First-principles data

Task: estimate the ωB97M-V/SMD//B3LYP-D4 result for the intermediate formed during Al–N scission of the AlN model cluster AlCl2(H2O)-NH2 by aqueous HCl (3 further explicit waters, etchant at 1 mol/L, its parts already together, a path on which the metal first binds the new group; at this point: with the bond whole and a new group other than water on the metal).
Answer: Al-N Wiberg bond order (bond to the leaving group) 0.37, intrinsic atomic orbital charge on the central Al 1.10 e and intrinsic atomic orbital charge on the leaving N -0.80 e